First-principles data

At the PBEsol level, an adsorbed zinc cluster of 6 atoms on clean TaC(100) (before reaction with the surface) (remark: the same calculation in r2SCAN+rVV10 missed its lab check; a larger cell may hold a lower, longer shape) shows an energy of the heaped or upright form less the flat-lying form of 0.15 eV.

According to PW6B95-D3(BJ)//ωB97X-D3(BJ), the gas-phase silylation reaction SiH2I2 + SiH2Cl2 → SiHCl2SiHI2 + H2 (remark: not checked against measurements) has a reaction enthalpy at 298 K of 0.8 kJ/mol.

At the G0W0@ωB97X-D3(BJ)//ωB97X-D3(BJ) level, gaseous BH2(NEtMe) (name: (ethylmethylamino)borane) shows a binding energy of occupied level 7 (counted from the highest, with levels of like energy grouped) of 15.4 eV, a binding energy of occupied level 8 (counted from the highest, with levels of like energy grouped) of 15.4 eV, a binding energy of occupied level 9 (counted from the highest, with levels of like energy grouped) of 16.3 eV and a binding energy of occupied level 10 (counted from the highest, with levels of like energy grouped) of 17.7 eV.

At the HSE06 ΔSCF on r²SCAN+rVV10 geometries level, a W atom (in CH3Cl3W; bonded to C and 3 Cl, and to O of the surface) of the adsorbed product of the step O-WCl4* + AlMe3 → O-WMeCl3* + AlMe2Cl (earlier: WCl5 binds at O-H and loses Cl as HCl) on α-cristobalite SiO2(101) surface with 4.9 single silanol groups per nm² (coverage = 0.61/nm2) (remark: not checked against measurements; the product may have lower forms; about the mean of a spin-split line; less sure for a transition metal in a compound) shows a core-level W 4f7/2 binding-energy shift (relative to W bonded to 6 F in gaseous WF6) of -5.63 eV.

According to r²SCAN, an As-vacancy defect close to the Al2O3-on-GaAs(001) interface (GaAs termination: Ga) (d = 7.6 Å from interface 1 on the GaAs side, upper GaAs (001) face with cation termination contacting Al2O3, 4×Ga coordination) (remark: one site in one model; one charge is only metastable; the defect moves or rebonds away from this site; not converged with the cell's size; the same calculation in HSE06 missed its lab check) has a transition level above valence band of GaAs (-1/-2) of 0.86 eV.

At the r²SCAN+rVV10 level, an isolated slab with 6 metal-atom layers built from bulk ferroelectric Pca21 Hf0.5Zr0.5O2 in the (001) orientation (polar axis ∥ c, Hf–Zr alternating planes, 1×2 cell, 2(OH⁻ on +P face + H⁺ on −P face), 1 Ca on Hf and 1 V_O per 53 Å² cell, dopants away from both surfaces in the middle layers) (remark: not checked against measurements; includes a rearrangement of a face; sensitive to the arrangement of H; its sign can depend on which middle layer the dopants took) shows a change on doping in the vacuum-level step (polarization's positive face minus polarization's negative face) of -0.40 eV.

According to r²SCAN+rVV10//rev-vdW-DF2, adsorbed H2 on tetragonal WSi2(112) (Si termination, 9.6 Cl/nm² preadsorbed) (surface cell area 1.24 nm²) (remark: the same calculation in rev-vdW-DF2 missed its lab check on clean surfaces; a stray imaginary mode, so a lower structure may lie near; the surface itself rearranges; the layer rearranges into a lower form than its reference; the search may have missed a lower arrangement of the layer; may include a further rebuilding of the surface) has an adsorption energy (negative if bound) of -0.03 eV and a change in adsorption energy from the clean surface (positive if weaker) of 0.02 eV.

At the r²SCAN+rVV10 level, wurtzite GaN with Ca on 25% of the cation sites and Nb on 12.5% of the cation sites (stress-free, one quasi-random Ga30Ca12Nb6N48 cell, uniform polarization reversal through the layered hexagonal structure) shows a mean travel of the anions relative to the cations of 1.262 Å and an effective charge of an anion over its travel of -3.04 e.

According to r²SCAN ΔSCF on r²SCAN+rVV10 geometries, an O atom (in C6H19N3OTa; bonded to H and Ta, and to 2 La of the surface; donating an H bond to O) of the adsorbed product of the step O-Ta(NMe2)4* + H2O → O-Ta(NMe2)3(OH)* + HNMe2 (earlier: Ta(NMe2)5 binds at O-H and loses NMe2 as HNMe2) on hydroxylated hexagonal La2O3(0001) (10.0 OH/nm²) (coverage = 0.83/nm2) (remark: its lab check passed, but had no case like this; one of several forms of this termination; the surface is metastable, as it has a lower form; the product may have lower forms; a little less sure, as it converged slowly) has a core-level O 1s binding energy (from the vacuum level of the adsorbate-free surface, calibrated to one measured line) of 534.67 eV.

According to HSE06 on r²SCAN geometries, an O atom (bonded to 4 Zn; 3.68 Å from the defect) at an O vacancy holding two H (charge 0; as two H on metals; the missing O was bonded to 1 In and 3 Zn; nearest metals Zn at 1.8 Å, In at 1.9 Å, Zn at 2.0 Å, Zn at 3.2 Å and Zn at 3.2 Å) in InGaZnO4 (amorphous, low density, 4.75 g/cm³) (remark: such values missed their lab check; a learned potential made the glass; includes a lasting rearrangement of the glass) has a quadrupole coupling C_Q of ¹⁷O of -2.61 MHz.

At the optB88-vdW on rev-vdW-DF2 geometries level, an ordered monolayer of the carboxylic acid C5H10O2 (R-COOH → RCOO* + ½ H2, R = butyl) on clean Pt(111) single-crystal surface (areal density 3.75 nm⁻², 1-molecule supercell) (remark: not checked against measurements) shows a reaction energy per molecule (from the uncoated surface and the gas, negative if favourable) of -0.76 eV.

According to r²SCAN, an O atom (bonded to 1 In and 3 Zn; 2.90 Å from the defect) at an O vacancy holding one H (charge -1; as H on metal; the missing O was bonded to 4 Zn; nearest metals Zn at 1.9 Å, Zn at 1.9 Å, Zn at 2.0 Å, Zn at 2.5 Å and In at 3.0 Å) in amorphous In-Zn oxide (In:Zn = 1:5) (remark: such values missed their lab check; a learned potential made the glass; it may ionize in a larger cell; metals trap two of the electrons, and in HSE06 such forms are almost never as stable as charge +1) has a quadrupole coupling C_Q of ¹⁷O of 3.29 MHz and a field-gradient asymmetry η of 0.28.

At the rev-vdW-DF2 level, outward diffusion of F at the Co/Si-terminated CoSi2(110) surface (the most weakly bound atom of an adsorbed layer of 9.9 F atoms/nm² (8 per cell), with the others left on the surface, from its most stable site up to 2.15 Å deep to that on the surface) (remark: not checked against measurements; the shallow and deep sites lie at nearly one depth; the layer reconstructs the surface, and other reconstructions may be lower; the saddle leads to a state with another adatom moved; not the effective barrier, as the route passes a lower minimum that would trap the atom) shows an energy of the saddle point relative to the starting site (without zero-point energy) of 0.19 eV.

According to r²SCAN molecular dynamics, the P PKA in InP (F-43m) (PKA coordinated by 4 In, 144-atom supercell, 0 K, recoil direction [-0.2 -1 -0.57], 29° from the direction to a bonded neighbor, impact parameter 1.2 Å with the In atom 2.2 Å ahead) (remark: not checked against measurements; from the kinematics of one head-on collision with a free atom) has a minimum H ion energy to give the threshold recoil (for any lasting damage) of 112 eV, a minimum He ion energy to give the threshold recoil (for any lasting damage) of 33.8 eV, a minimum B ion energy to give the threshold recoil (for any lasting damage) of 17.9 eV, a minimum F ion energy to give the threshold recoil (for any lasting damage) of 14.5 eV, a minimum Ar ion energy to give the threshold recoil (for any lasting damage) of 13.9 eV and a minimum As ion energy to give the threshold recoil (for any lasting damage) of 16.6 eV.

At the r²SCAN-D4/SMD//B3LYP-D4 with 12 explicit outer waters level, the reaction of [Sr(H2O)9]²⁺ with C3H2O4²⁻ in water to give [Sr(C3H2O4)(H2O)7] and 2 H2O (ligand, in any protonation state: malonate) (remark: the same calculation in ωB97M-V/SMD missed its lab check; the method's mean absolute error on like measurements is 2.9 log units) shows a log10 of the binding constant at 25 °C of 3.4.

According to r²SCAN ΔSCF on r²SCAN+rVV10 geometries, a surface Hf atom (bonded to 5 O and H; 0.9 Å below the adsorbate-free surface's top heavy atom) beside intact adsorbed GeH4 on bare monoclinic HfO2(001) (coverage 0.95 per nm²) (remark: its lab check passed, but had no case like this; the surface is metastable, as it has a lower form; at best metastable, as a reacted form is lower; less sure for a transition metal in a compound) has a core-level Hf 4f7/2 binding-energy shift (relative to the substrate's own line) of 0.01 eV, an initial-state part of the Hf 4f7/2 shift (relative to the substrate's own line) of -0.11 eV and a final-state (screening) part of the Hf 4f7/2 shift (relative to the substrate's own line) of 0.12 eV.

According to r²SCAN, an In atom (bonded to 5 O; 3.75 Å from the defect) at interstitial H (charge -1; as H on metal; nearest metals Zn at 1.7 Å, In at 1.9 Å, Zn at 2.6 Å, In at 3.2 Å and In at 3.3 Å) in amorphous mixed oxide of indium, gallium and zinc in the atomic proportions 5:1:3 (remark: such values missed their lab check, which had only other elements; a learned potential made the glass; usually not the lowest form at this charge; includes a lasting rearrangement of the glass) has a quadrupole coupling C_Q of ¹¹⁵In of -369 MHz and a field-gradient asymmetry η of 0.69.

According to PBEsol at r²SCAN's lattice, Ag_Zn-N_O in wurtzite ZnO (charge +2, C1 but nearly Cs symmetry, local vibrational mode: the only one, mainly a stretch of O-N) (remark: its lab check passed, but had no case like this) has a harmonic wavenumber of 1316 cm-1.

At the r²SCAN level, an In atom (bonded to 6 O; 3.31 Å from the defect) at an O vacancy with one H 2.6 Å away (charge -1; as H on metal; the missing O was bonded to 2 In and 2 Zn; the metals nearest to the vacant site are In at 1.6 Å, In at 1.9 Å, Zn at 2.6 Å, Zn at 2.7 Å and Zn at 2.9 Å) in amorphous In-Ga-Zn oxide (In:Ga:Zn = 5:1:6) (remark: such values missed their lab check, which had only other elements; a learned potential made the glass; it may ionize in a larger cell; metals trap two of the electrons, and in HSE06 such forms are almost never as stable as charge +1; the sign means little, as η is near 1) shows a quadrupole coupling C_Q of ¹¹⁵In of -123 MHz and a field-gradient asymmetry η of 0.96.

At the r²SCAN level, tetragonal P42/nmc Hf0.5Zr0.5O2 with Ba substituting 6.25% of the cation sites and charge-compensating vacancies on 3.12% of the O sites (film constrained in plane to the (111) net of the polar phase, biaxially strained by 0%, own lowest-energy orientation, alloy modeled by one Hf15Zr15Ba2O62 SQS) (remark: not checked against measurements; the tetragonal cell is distorted, and is tetragonal only on average) shows a shortest edge of the pseudocubic cell of 5.118 Å, a middle edge of the pseudocubic cell of 5.182 Å and a longest edge of the pseudocubic cell of 5.217 Å.

At the r²SCAN+rVV10 level, the reaction O-H* + Ge(OEt)4 → O-Ge(OEt)3* + EtOH (first ligand exchange) on hydroxylated α-Al2O3(0001), with 15.3 bridging OH per nm² (1.37 nm² supercell) (remark: this method missed its lab check on barriers) shows an activation barrier (from the adsorbed state) of 0.35 eV, a transition-state energy (relative to the separated reactants) of -0.96 eV, a reverse barrier (from the adsorbed products) of 0.66 eV and an overall barrier (largest rise from any state to a later one, desorption included) of 0.87 eV.

At the HSE06 level, oxygen-vacancy–fluorine complex near the interface of an amorphous HfO2 film on amorphous Al2O3 (depth in a-HfO2 = 5.5 Å, relative to interface 1) (remark: one site in one model; includes a wider rearrangement of the stack; not checked against measurements) shows a binding energy (positive if bound) relative to a free F atom (charge +1 before and after) of 7.04 eV and a binding energy (positive if bound) relative to a free F atom (Fermi level at the CBM of amorphous HfO2) of 5.64 eV.

At the spin-polarized r²SCAN+rVV10 on geometries relaxed without spin level, a capacitor at V = 0 (film: wurtzite Ga0.67Sc0.33N (0001), both electrodes: RuAl (001) with Al termination) (RuAl of CsCl structure type constrained to the film's in-plane cell, ordered alloy 8 cationic layers thick with minority cations along zigzag chains, one domain, sharp interfaces) (remark: the same calculation in HSE06 missed its lab check) shows an electron barrier (interface that the polarization points away from) of 1.21 eV, an electron barrier (interface that the polarization points toward) of 1.01 eV, a hole barrier (interface that the polarization points away from) of 2.27 eV and a hole barrier (interface that the polarization points toward) of 2.47 eV.

According to r²SCAN+rVV10, a bilayer of ZrSSe (S-Zr-Se from the bottom) on SnS2 midway between AbC AcB and AbC BaC stacking (sites lettered from the bottom, anions in capitals, strained to a common lattice) (remark: not checked against measurements) has an energy relative to AbC AcB stacking of 7.55 meV per unit cell, an interlayer spacing between the facing atomic planes of 3.160 Å and an electrostatic potential step (vacuum above minus below) of -55.5 mV.

According to transition-state theory with Eckart tunneling on ωB97M-V//ωB97X-D3(BJ), the gas-phase ligand-exchange reaction Ti(CH3)Cl3 + BCl3 → TiCl4 + BCl2CH3 (remark: not checked against measurements) has a log10 of the reaction probability per collision (100 °C, high-pressure limit) of -17.1, a log10 of the reaction probability per collision (200 °C, high-pressure limit) of -14.8, a log10 of the reaction probability per collision (300 °C, high-pressure limit) of -13.3 and a log10 of the reaction probability per collision (400 °C, high-pressure limit) of -12.2.

At the HISS level, V_As-H_i in zinc-blende GaAs (F-43m) (m = 0 μB (q = 0) and 1 μB (q = -1), metastable geometry for q = 0 and -1) (remark: one charge is never the lowest (negative U)) shows a mass-weighted displacement ΔQ between the charge states (0/-1) of 4.96 amu^½ Å and a largest displacement of an atom between the charge states (0/-1) of 0.54 Å.

At the optB88-vdW//rev-vdW-DF2 level, the reaction Al(N(CH3)2)2(acac)* → Al(N(CH3)2)2* + acac* on Al/Ru-terminated RuAl(110) (acac: acetylacetonate) (remark: the same calculation in rev-vdW-DF2 missed its lab check) shows an activation barrier from the adsorbed reactant of 0.70 eV and an energy of the transition state relative to the gas-phase reactant of -2.17 eV.

At the r²SCAN+rVV10//rev-vdW-DF2 level, SiH2CH3 adsorbed at 2.4 (CH3)3CN nm⁻² precoverage on the Si-terminated tetragonal MoSi2(112) surface (surface cell area 1.65 nm²) (remark: the same calculation in rev-vdW-DF2 missed its lab check on clean surfaces; the clean surface's cell may differ in width) shows a change in adsorption energy from the clean surface (positive if weaker) of 0.55 eV.

At the ωB97X-D3(BJ) level, the product complex (PC) for the ligand exchange SiHI2CH3(g) + Al(CH3)3(g) → SiI2(CH3)2(g) + AlH(CH3)2(g) (S = 0) shows an entropy at 298 K and 1 bar relative to the separated reactants of -172.8 J/(mol K), a I-Al distance (additional bond between the two reactants) of 2.85 Å, a I-Al Mayer bond order (additional bond between the two reactants) of 0.35 and a total Hirshfeld charge on the first reactant's atoms of 0.09 e.

At the PBEsol on HSE06 geometries level, S_N-V_Al in wurtzite AlN (P63mc) (charge -1, spin 1/2, about C1 symmetry, nucleus: Al with 4 N at 1.87 to 1.89 Å, 1.89 Å from the atom with the most spin) shows a quadrupole coupling eQVzz/h of ²⁷Al of 3.94 MHz and a net spin on the atom (in its Voronoi cell) of 0.004 electrons.

According to HSE06, In_Si-Cr_i in c-Si (charge +1, spin 2, about Cs symmetry, nucleus: Si with 3 Si at 2.34 to 2.36 Å, 1 In at 2.67 Å and 1 Cr at 2.71 Å, 2.71 Å from the atom with the most spin, mean of 2 alike) has a net spin on the atom (in its Voronoi cell) of -0.040 electrons, a net s spin on the atom (in its PAW sphere) of -0.005 electrons, a net p spin on the atom (in its PAW sphere) of -0.025 electrons and a net d spin on the atom (in its PAW sphere) of 0.001 electrons.

At the PBEsol level, Fe (Im-3m) (under [110] uniaxial tensile stress) (remark: functionals differ widely for this metal) shows a true tensile stress (at 1% tensile strain) of 2.89 GPa, a true tensile stress (at 2.5% tensile strain) of 7.01 GPa, a true tensile stress (at 5% tensile strain) of 13.1 GPa, a true tensile stress (at 7.5% tensile strain) of 18.2 GPa, a true tensile stress (at 10% tensile strain) of 23.2 GPa and a true tensile stress (at 12.5% tensile strain) of 27.1 GPa.